cubic La4PN3 in Pm-3m, No. 221 by PBEsol (remark: doubtful: it includes the strain energy of another functional's geometry) -> energy of mixing from LaN and LaP in the Fm-3m structure 242.5 meV/atom